BiAsSTe2 in R3m
functional: MACE-MPA-0+D3(BJ) (machine-learned potential)
atomic volume: 29 A^3/atom

PbSi5N8 in R-3m
functional: DFT (PBE)
atomic volume: 10 A^3/atom